HSE06 gives the Nb_Sn–Zn_Sn center in rutile SnO2 (charge +1, spin 1, about C1 symmetry, nucleus: Nb with 6 O at 1.83 to 2.10 Å, part of the defect, 4.89 Å from the atom with the most spin) (remark: transition-metal guests' couplings missed their lab check) a smallest-magnitude principal value of the ⁹³Nb hyperfine tensor of -0.09 MHz, an intermediate-magnitude principal value of the ⁹³Nb hyperfine tensor of 0.18 MHz, a ⁹³Nb HFC principal value (largest in magnitude) of -0.25 MHz and a core-polarization contribution to the ⁹³Nb isotropic hyperfine coupling constant of 0.05 MHz.